Computed values

r²SCAN predicts that V2CoPt6 [Fmmm] has a plasma frequency of 3.83 eV, a rms Fermi velocity of 3.35 ×10⁵ m/s, a resistivity times mean free path of 13.3 ×10⁻¹⁶ Ω m², a lowest plasma frequency of 2.33 eV, a highest plasma frequency of 4.49 eV and a resistivity times mean free path along best axis of 10.2 ×10⁻¹⁶ Ω m².